DFT results

Formula & Symmetry & Case & Functional & Remark & Conduction-band effective mass [m₀] \\
\hline
InGa2AlO6 & Cm & - & LDA & - & 0.24 \\
indium aluminum antimonide (InAl$_2$Sb$_3$) & P3m1 & 1.5 GPa & PBEsol+SOC & doubtful & 0.06 \\
ordered Cd$_{0.875}$Zn$_{0.125}$S & P3m1 & - & LDA & - & 0.11 \\
potassium lanthanum titanium oxide (KLaTi$_2$O$_6$) & P4/mmm & - & PBE & doubtful & 0.64 \\
Ga2AlBN4 & Pm & - & PBEsol & - & 0.36 \\
GaAlAsSb & P3m1 & under biaxial strain of +1% in the (0001) plane & SCAN & - & 0.18 \\
strontium hafnium titanium oxide (Sr$_2$HfTiO$_6$) & Amm2 & - & GLLB-SC & - & 2.52 \\
AlB$_3$N$_4$ & Imm2 & 3 GPa & PBE+D3 & doubtful & 0.80 \\